Ni$_{3}$FeO$_{4}$ [C2/m] was studied in derived from harmonic phonons (r²SCAN+U, with PBEsol+U's Born charges), where its r2SCAN+U lattice heat capacity per unit volume at 298 K in the harmonic approximation equals 3.59 MJ/(m³·K).
Within derived from harmonic phonons (r²SCAN+U, with PBEsol+U's Born charges), Li$_{6}$CuCo$_{2}$O$_{6}$F$_{3}$ [P$\bar{3}$1m] is found to have a r2SCAN+U lattice heat capacity per unit volume at 298 K in the harmonic approximation of 3.83 MJ/(m³·K).
NiCoO$_{2}$ [R$\bar{3}$m] was studied in derived from harmonic phonons (r²SCAN+U, with PBE+U's Born charges), where its r2SCAN+U lattice heat capacity per unit volume at 298 K in the harmonic approximation equals 3.61 MJ/(m³·K).
orthorhombic perovskite NaVF$_{3}$ was studied in derived from harmonic phonons (r²SCAN+U, with PBEsol+U's Born charges), where its r2SCAN+U lattice heat capacity per unit volume at 298 K in the harmonic approximation equals 2.94 MJ/(m³·K).
MnSb$_{2}$O$_{6}$ [P$\bar{3}$1m] was studied in derived from harmonic phonons (r²SCAN+U, with PBE+U's Born charges), where its r2SCAN+U lattice heat capacity per unit volume at 298 K in the harmonic approximation equals 2.49 MJ/(m³·K).
o-LiMnO$_{2}$ was studied in derived from harmonic phonons (r²SCAN+U, with PBEsol+U's Born charges), where its r2SCAN+U lattice heat capacity per unit volume at 298 K in the harmonic approximation equals 3.44 MJ/(m³·K).
Within derived from harmonic phonons (r²SCAN+U, with PBEsol+U's Born charges), CeMoBO$_{6}$ [P2$_{1}$/c] is found to have a r2SCAN+U lattice heat capacity per unit volume at 298 K in the harmonic approximation of 2.25 MJ/(m³·K).
Within derived from harmonic phonons (r²SCAN+U, with PBE+U's Born charges), rutile-type NiF$_{2}$ is found to have a r2SCAN+U lattice heat capacity per unit volume at 298 K in the harmonic approximation of 3.10 MJ/(m³·K).
perovskite KCoF$_{3}$ [Pm$\bar{3}$m] was studied in r²SCAN+U, where its r2SCAN+U lattice heat capacity per unit volume at 298 K in the harmonic approximation equals 2.75 MJ/(m³·K).
Li$_{4}$Co$_{3}$Ti$_{2}$O$_{9}$ [C2/m] was studied in derived from harmonic phonons (r²SCAN+U, with PBEsol+U's Born charges), where its r2SCAN+U lattice heat capacity per unit volume at 298 K in the harmonic approximation equals 3.57 MJ/(m³·K).
Within derived from harmonic phonons (r²SCAN+U, with PBEsol+U's Born charges), Li$_{2}$MnF$_{5}$ [C2/c] is found to have a r2SCAN+U lattice heat capacity per unit volume at 298 K in the harmonic approximation of 3.23 MJ/(m³·K).
Within derived from harmonic phonons (r²SCAN+U, with PBEsol+U's Born charges), Li$_{2}$CuCoO$_{4}$ [P2/m] is found to have a r2SCAN+U lattice heat capacity per unit volume at 298 K in the harmonic approximation of 3.69 MJ/(m³·K).